First-principles data

- diffusion of P along the fcc Ir Σ5 (310)[001] symmetric tilt GB: r²SCAN (remark: this method missed its lab check) energy of the segregated solute minus that at its most stable site in bulk Ir -2.36 eV